DFT results

With rev-vdW-DF2//r2SCAN+rVV10, we obtain for WOCl4 adsorbed on a full inhibitor layer of aniline (bound by aniline → C6H6N* + ½ H2; 2.7 per nm²) on bare W(110) (1.48 nm² cell) (remark: not checked against measurements; the adsorbed precursor is ionized, so this holds only at about one per cell) a molecular adsorption energy (negative if bound) of -1.64 eV.

Calculations on trimethylgallium adsorbed on a full inhibitor layer of butanethiol (bound by BuSH + OH* → C4H9S* + H2O; 3.3 per nm²) on amorphous HfO2 with 6.7 OH per nm² (1.19 nm² cell) with rev-vdW-DF2//r2SCAN+rVV10 (remark: not checked against measurements; one patch of a glass that a learned potential made) yield a molecular adsorption energy (negative if bound) of -0.83 eV.